Simulation summary

[PET-OMAD-S (machine-learned potential)] HfZrAuAg in P4mm (remark: without LO-TO splitting): highest zone-center phonon = 191 cm⁻¹
[r2SCAN] FePt3Ni4 (010) surface in Immm, slab thickness = 9.4 Å: density of states within about 0.2 eV of the Fermi level = 0.861 states/eV per atom, largest spin moment on one atom = 3.540 μB
[HSEsol+SOC] HfRhPtIn (100) surface in I-4m2, slab thickness = 8.4 Å (remark: doubtful: it includes the strain energy of another functional's geometry): surface energy = 2.04 J/m²
[rVV10] InGeS3 in P-31m: hole mass (harmonic mean over directions) = 1.094 m_e
[r2SCAN] V3Cr3Mn2 in Pmmm, neutral vacant vanadium site (Va_V) (site 2 of 3), supercell size: 32 atoms: density of states within about 0.4 eV of the Fermi level = 0.745 states/eV per atom
[PBEsol] BaSr3Zr2S4Te4 in Amm2 (remark: doubtful: the cell and its end members may not have kept one structure): energy of mixing from Ba2ZrS2Te2 and Sr2ZrS2Te2 in the I4/mmm structure = 2.214 meV/atom
[PBEsol] Nb2V3Al in P63/mmc, (10-10) surface, 8.4 Å film: density of states within about 0.2 eV of the Fermi level = 1.192 states/eV per atom
[HSE06] SrRuSi3 in I4mm (remark: doubtful: it includes the strain energy of another functional's geometry): formation energy = -0.46 eV per atom
[r²SCAN-L] Ti2Co3Al3 in P4mm, neutral Co vacancy (next to 2 Al, 6 Co and 4 Ti), 32-atom cell, from the pure elements (remark: doubtful: it includes the strain energy of another functional's geometry): formation energy = 1.48 eV
[HSE06] MgLi3 in Pm-3m, lead replacing lithium (Pb_Li), on 1 of 24 sublattice sites: density of states within about 0.4 eV of the Fermi level = 0.334 states/eV per atom
[r2SCAN] Cs2Al2P2O9 in P-1, neutral P vacancy, 45-atom cell: net spin moment of the cell = 1 μB, largest spin moment on one atom = 0.580 μB
[HSE06+D3(BJ)] Bi3SbSe3Te3 in Cm, neutral Sb-on-Bi antisite (site 1 of 3), 30-atom cell: calculated widest gap near the Fermi level = 0.704 eV, calculated gap between filled and empty levels = 0.704 eV
[vdW-DF2] LiSc2RuO6 in P2_1/c, neutral vacant oxygen site (Vac_O) (site 2 of 3), supercell size: 40 atoms (remark: not the ground state): calculated gap between filled and empty levels = 0.000 eV
[RPA@r²SCAN] SeS3 in P1 (remark: doubtful: it includes the strain energy of another functional's geometry): energy of mixing from Se and S in the C2/c structure = 6.901 meV/atom
[LDA] Cs2AlH5 in P4/mmm (remark: doubtful: it includes the strain energy of another functional's geometry): formation energy = -0.37 eV per atom
[r²SCAN+SOC] Cu3Au-type TaIr3: formation energy = -0.74 eV per atom